Calculated properties

Crystal & Symmetry & Case & Method & Result \\
\hline
Bi1 Nb5 & Cmmm & - & r2SCAN & lattice constant a 4.642 angstrom; cell parameter along the b axis 13.85 angstrom; c-axis length 3.542 angstrom; density 9.820 g/cc; average nearest-neighbour interatomic distance 2.866 angstrom \\
Cr2 Ge1 Mo1 & Ama2 & (010) plane strained biaxially by -1% & r2SCAN & lattice constant a 4.612 angstrom; cell parameter along the b axis 6.712 angstrom; c-axis length 6.604 angstrom; density 8.857 g/cc; average nearest-neighbour interatomic distance 2.386 angstrom; shortest bond length from Mo to its first coordination sphere 2.337 angstrom \\